First-principles data

crystal; symmetry; system; theory; remark; highest-frequency Γ mode without LO–TO splitting [cm-1]
PdCoIn2; Fm-3m; -; MACE-MPA-0 (machine-learned potential); without LO-TO splitting; 149
MgGaTlSe2Te2; C2; -; DFT (r2SCAN); without LO-TO splitting; 258
Cd4Co; I4/m; -; SevenNet-l3i5 (machine-learned potential); without LO-TO splitting; 172
In3Ga3AlSb7; R3m; -; DFT (r2SCAN); without LO-TO splitting; 316
AlB2N3; Imm2; at 8 GPa; DFT (r2SCAN); without LO-TO splitting; 981
Sr4Ag2N; I4/mmm; -; PET-OMat-S (machine-learned potential); without LO-TO splitting; 263
Ga2Al3P4As; Imm2; -2.4% biaxial strain in the (010) plane; DFT (r2SCAN); without LO-TO splitting; 480
SrNbNO2; I4cm; -; DFT (r2SCAN); without LO-TO splitting; 928
InGa4P5; R3m; -; DFT (PBEsol); without LO-TO splitting; 382
Sr3Sn2O7; Cmmm; -; DFT (PBEsol); without LO-TO splitting; 775
Ga2Al3N5; I4/mmm; at 6 GPa; DFT (r2SCAN); without LO-TO splitting; 820
LaMnNbO6; P312; -; hybrid DFT (HSE06); without LO-TO splitting; 755
Au2CdSiTe4; I-42m; -; DFT (PBEsol); without LO-TO splitting; 327
TiGe; Pnma; -; DFT (r2SCAN); without LO-TO splitting; 303
silver phosphide (Ag3P); Pmmn; -; DFT (r2SCAN); without LO-TO splitting; 189
indium(I) selenide (In2Se); P-3m1; -0.5% biaxial strain in the (11-20) plane; MACE-MPA-0 (machine-learned potential); without LO-TO splitting; 101